Calculated properties

Within r2SCAN, rhombohedral MgReF6 in R-3 (remark: the magnetic order is undecided) is found to have a maximum atomic magnetic moment μ_max of 1.49 μB, a magnetic polarization J of 0.33 T and an energetic preference for ferromagnetism over the lowest-lying alternative ordering of 0.0 meV per magnetic atom.

Within r2SCAN, half-Heusler TiPdSb (remark: the magnetic order is undecided) is found to have a maximum atomic magnetic moment μ_max of 0.89 μB, a magnetic polarization J of 0.00 T, a magnitude of the spin polarisation of the Fermi-level density of states of 0.00 % and an energetic preference for ferromagnetism over the lowest-lying alternative ordering of 0.0 meV per magnetic atom.

orthorhombic SrLa2CuO5 in Pnma was studied in r2SCAN, where its maximum atomic magnetic moment μ_max equals 0.60 μB, its magnetic polarization J equals 0.00 T and its energetic preference for ferromagnetism over the lowest-lying alternative ordering equals -10 meV per magnetic atom.

Cu3O2F2 in P21/c was studied in r2SCAN+U+rVV10, where its maximum atomic magnetic moment μ_max equals 0.71 μB, its magnetic polarization J equals 0.00 T and its energetic preference for ferromagnetism over the lowest-lying alternative ordering equals -6 meV per magnetic atom.

Within r2SCAN, triclinic V2AuGe in P-1 is found to have a maximum atomic magnetic moment μ_max of 1.56 μB, a magnetic polarization J of 0.00 T and a magnitude of the spin polarisation of the Fermi-level density of states of 3 %.

Within r2SCAN, hexagonal TiCr2GaC2 in P63/mmc is found to have a maximum atomic magnetic moment μ_max of 1.87 μB, a magnetic polarization J of 0.00 T, a magnitude of the spin polarisation of the Fermi-level density of states of 0.00 % and an energetic preference for ferromagnetism over the lowest-lying alternative ordering of -22 meV per magnetic atom.

trigonal Sc2Hf2Mn6NiAl in P-3m1 was studied in r2SCAN, where its maximum atomic magnetic moment μ_max equals 3.23 μB, its magnetic polarization J equals 0.00 T, its magnitude of the spin polarisation of the Fermi-level density of states equals 0.00 % and its energetic preference for ferromagnetism over the lowest-lying alternative ordering equals -53 meV per magnetic atom.

Within r2SCAN, cubic Sc2W in Fd-3m (remark: the magnetic order is undecided) is found to have a maximum atomic magnetic moment μ_max of 0.23 μB, a magnetic polarization J of 0.00 T, a magnitude of the spin polarisation of the Fermi-level density of states of 0.00 % and an energetic preference for ferromagnetism over the lowest-lying alternative ordering of -2 meV per magnetic atom.

Within r2SCAN+U+rVV10, monoclinic FePdSbO5 in P2/m is found to have a maximum atomic magnetic moment μ_max of 4.01 μB, a magnetic polarization J of 0.00 T and an energetic preference for ferromagnetism over the lowest-lying alternative ordering of -29 meV per magnetic atom.

monoclinic NiPd2F6 in P21/c was studied in r2SCAN+U, where its maximum atomic magnetic moment μ_max equals 1.74 μB, its magnetic polarization J equals 0.00 T and its energetic preference for ferromagnetism over the lowest-lying alternative ordering equals -65 meV per magnetic atom.

CaIr2O5 in Pm was studied in r2SCAN, where its maximum atomic magnetic moment μ_max equals 0.54 μB, its magnetic polarization J equals 0.00 T, its magnitude of the spin polarisation of the Fermi-level density of states equals 0.00 % and its energetic preference for ferromagnetism over the lowest-lying alternative ordering equals -10 meV per magnetic atom.

Within r2SCAN, rhombohedral Ag2MgO2 in R-3m (remark: the magnetic order is undecided) is found to have a maximum atomic magnetic moment μ_max of 0.07 μB, a magnetic polarization J of 0.03 T and a magnitude of the spin polarisation of the Fermi-level density of states of 63 %.

Mn2Fe2Co in R3m was studied in r2SCAN, where its maximum atomic magnetic moment μ_max equals 3.55 μB, its magnetic polarization J equals 2.64 T, its magnitude of the spin polarisation of the Fermi-level density of states equals 24 % and its energetic preference for ferromagnetism over the lowest-lying alternative ordering equals 8 meV per magnetic atom.

Y2Mn2O3Se2 in I4/mmm was studied in r2SCAN, where its maximum atomic magnetic moment μ_max equals 3.79 μB, its magnetic polarization J equals 0.00 T and its energetic preference for ferromagnetism over the lowest-lying alternative ordering equals -249 meV per magnetic atom.

cubic Cr7Ge in Pm-3 was studied in r2SCAN (remark: the magnetic order is undecided), where its maximum atomic magnetic moment μ_max equals 2.47 μB, its magnetic polarization J equals 0.23 T, its magnitude of the spin polarisation of the Fermi-level density of states equals 9 % and its energetic preference for ferromagnetism over the lowest-lying alternative ordering equals -59 meV per magnetic atom.

Within r2SCAN, monoclinic Cu2PdGeO5 in P2/m is found to have a maximum atomic magnetic moment μ_max of 0.57 μB, a magnetic polarization J of 0.00 T, a magnitude of the spin polarisation of the Fermi-level density of states of 0.00 % and an energetic preference for ferromagnetism over the lowest-lying alternative ordering of -15.9 meV per magnetic atom.

Within r2SCAN+U, Ru2VO6 in P42/mnm (remark: the magnetic order is undecided) is found to have a maximum atomic magnetic moment μ_max of 0.93 μB, a magnetic polarization J of 0.13 T, a magnitude of the spin polarisation of the Fermi-level density of states of 69 % and an energetic preference for ferromagnetism over the lowest-lying alternative ordering of -97 meV per magnetic atom.

Within r2SCAN, Co2GeS4 in I-4 is found to have a maximum atomic magnetic moment μ_max of 2.21 μB, a magnetic polarization J of 0.00 T and an energetic preference for ferromagnetism over the lowest-lying alternative ordering of -122 meV per magnetic atom.

Within r2SCAN, monoclinic Fe32AsSe8S23 in Cm is found to have a maximum atomic magnetic moment μ_max of 3.00 μB, a magnitude of the spin polarisation of the Fermi-level density of states of 0.00 % and an energetic preference for ferromagnetism over the lowest-lying alternative ordering of -322 meV per magnetic atom.

triclinic CuHg3AlO5 in P1 was studied in r2SCAN+rVV10, where its maximum atomic magnetic moment μ_max equals 0.60 μB, its magnetic polarization J equals 0.00 T and its energetic preference for ferromagnetism over the lowest-lying alternative ordering equals -27 meV per magnetic atom.

Within r2SCAN, trigonal Co16Ni8Au3 in P-3m1 (remark: the magnetic order is undecided) is found to have a maximum atomic magnetic moment μ_max of 1.99 μB, a magnetic polarization J of 1.32 T, a magnitude of the spin polarisation of the Fermi-level density of states of 70 % and an energetic preference for ferromagnetism over the lowest-lying alternative ordering of 0.0 meV per magnetic atom.

Within r2SCAN, orthorhombic Co2Ni in Immm is found to have a maximum atomic magnetic moment μ_max of 1.96 μB, a magnetic polarization J of 1.59 T, a magnitude of the spin polarisation of the Fermi-level density of states of 75 % and an energetic preference for ferromagnetism over the lowest-lying alternative ordering of 134 meV per magnetic atom.

Within r2SCAN, orthorhombic Ba10Ni5O17 in Immm (remark: the magnetic order is undecided) is found to have a maximum atomic magnetic moment μ_max of 1.11 μB, a magnetic polarization J of 0.11 T, a magnitude of the spin polarisation of the Fermi-level density of states of 68 % and an energetic preference for ferromagnetism over the lowest-lying alternative ordering of 0.0 meV per magnetic atom.

tetragonal Mo2FeCoPt4 in P4/mmm was studied in r2SCAN (remark: the magnetic order is undecided), where its maximum atomic magnetic moment μ_max equals 3.42 μB, its magnetic polarization J equals 0.00 T, its magnitude of the spin polarisation of the Fermi-level density of states equals 0.00 % and its energetic preference for ferromagnetism over the lowest-lying alternative ordering equals -4 meV per magnetic atom.

Within r2SCAN+U+rVV10, CrTiF8 in P-1 (remark: the magnetic order is undecided) is found to have a maximum atomic magnetic moment μ_max of 1.55 μB, a magnetic polarization J of 0.18 T and an energetic preference for ferromagnetism over the lowest-lying alternative ordering of 0.0 meV per magnetic atom.

Within r2SCAN, hexagonal Mn5FeGe3 in P63/mcm (remark: the magnetic order is undecided) is found to have a maximum atomic magnetic moment μ_max of 3.51 μB, a magnetic polarization J of 0.00 T, a magnitude of the spin polarisation of the Fermi-level density of states of 0.00 % and an energetic preference for ferromagnetism over the lowest-lying alternative ordering of -8 meV per magnetic atom.

hexagonal Ba2MgIrO6 in P63mc was studied in r2SCAN (remark: the magnetic order is undecided), where its maximum atomic magnetic moment μ_max equals 1.12 μB and its magnetic polarization J equals 0.00 T.

Ca2NiZn2P3 in P63/mmc was studied in r2SCAN (remark: the magnetic order is undecided), where its maximum atomic magnetic moment μ_max equals 0.25 μB, its magnetic polarization J equals 0.02 T, its magnitude of the spin polarisation of the Fermi-level density of states equals 55 % and its energetic preference for ferromagnetism over the lowest-lying alternative ordering equals 0.0 meV per magnetic atom.

Bi2MnSnS6 in P21 was studied in r2SCAN+rVV10, where its maximum atomic magnetic moment μ_max equals 3.65 μB, its magnetic polarization J equals 0.00 T and its energetic preference for ferromagnetism over the lowest-lying alternative ordering equals -8 meV per magnetic atom.

orthorhombic MnIr2O5 in Pmn21 was studied in r2SCAN+U, where its maximum atomic magnetic moment μ_max equals 4.26 μB, its magnetic polarization J equals 0.00 T, its magnitude of the spin polarisation of the Fermi-level density of states equals 0.00 % and its energetic preference for ferromagnetism over the lowest-lying alternative ordering equals -92 meV per magnetic atom.

ZnCrF4 in P-1 was studied in r2SCAN+U (remark: the magnetic order is undecided), where its maximum atomic magnetic moment μ_max equals 3.12 μB, its magnetic polarization J equals 0.63 T and its energetic preference for ferromagnetism over the lowest-lying alternative ordering equals 0.0 meV per magnetic atom.

monoclinic SrLaCrRuO6 in P2/c was studied in r2SCAN, where its maximum atomic magnetic moment μ_max equals 2.27 μB, its magnetic polarization J equals 0.00 T and its energetic preference for ferromagnetism over the lowest-lying alternative ordering equals -94 meV per magnetic atom.